Calculated properties

crystal & space group & system & method & remark & E$_f$ [eV] \\
\hline
Ge$_5$Si & C2, monoclinic & neutral germanium-site vacancy (V$_{\mathrm{Ge}}$) (site 2 of 6), 48-atom cell, Si-rich growth conditions & HSE06 & doubtful: it includes the strain energy of another functional's geometry & 3.2 \\